At the DFT-PBE level, Se1 Te2 Zn3 (#186) shows a c13 of 25.36 GPa, a c33 of 94.22 GPa and a c44 of 19.24 GPa.